Cd3BeS3Te (space group R3m) was studied in PET-OMAD-S (machine-learned potential), where its min. optical phonon freq. at Γ (imag. as negative) equals 49.68 1/cm.

Within PET-MAD-S 1.6 (machine-learned potential), ordered SnS0.5Se0.5 (space group I4_1/amd) (under an applied pressure of 2 GPa) is found to have a min. optical phonon freq. at Γ (imag. as negative) of -83.08 1/cm.

Within PBEsol, ordered AlP0.5As0.25Sb0.25 (space group Amm2) (+1.5% isotropic strain within the (001) plane) is found to have a min. optical phonon freq. at Γ (imag. as negative) of 57.22 1/cm, a lattice thermal conductivity at room temperature, averaged over x, y and z of 30.69 W m⁻¹ K⁻¹ and a mean phonon thermal conductivity κph at room temperature, excluding phonon-isotope scattering of 31.20 W m⁻¹ K⁻¹.

Within PBEsol, ordered Zn2Ta0.5Nb0.5N3 (space group C2) is found to have a min. optical phonon freq. at Γ (imag. as negative) of 78.06 1/cm, an orientationally averaged electronic relative permittivity εr,∞ of 7.866 and an orientationally averaged refractive index in the long-wavelength limit of 2.805.

Within PET-MAD-S 1.6 (machine-learned potential), SrCaNBr (space group R3m) is found to have a min. optical phonon freq. at Γ (imag. as negative) of 92.30 1/cm, a lattice thermal conductivity at room temperature, averaged over x, y and z of 3.667 W m⁻¹ K⁻¹, a κL perpendicular to c at room temperature of 4.189 W m⁻¹ K⁻¹, a lattice thermal conductivity in the c direction at room temperature of 2.624 W m⁻¹ K⁻¹ and a mean phonon thermal conductivity κph at room temperature, excluding phonon-isotope scattering of 3.700 W m⁻¹ K⁻¹.

ordered Mg0.25Cd0.25Zn0.5O (space group I-42m) was studied in r2SCAN, where its min. optical phonon freq. at Γ (imag. as negative) equals 111.9 1/cm, its lattice thermal conductivity at room temperature, averaged over x, y and z equals 14.78 W m⁻¹ K⁻¹, its κL perpendicular to c at room temperature equals 15.58 W m⁻¹ K⁻¹, its lattice thermal conductivity in the c direction at room temperature equals 13.18 W m⁻¹ K⁻¹ and its mean phonon thermal conductivity κph at room temperature, excluding phonon-isotope scattering equals 15.51 W m⁻¹ K⁻¹.

Within PBEsol, TlInCd2F4Cl2 (space group I4mm) (under an applied pressure of 4 GPa) is found to have a min. optical phonon freq. at Γ (imag. as negative) of 19.74 1/cm, an orientationally averaged electronic relative permittivity εr,∞ of 3.995 and an orientationally averaged refractive index in the long-wavelength limit of 1.999.

CuAu5 (space group Cmmm) was studied in PET-OMat-S (machine-learned potential), where its min. optical phonon freq. at Γ (imag. as negative) equals 52.03 1/cm.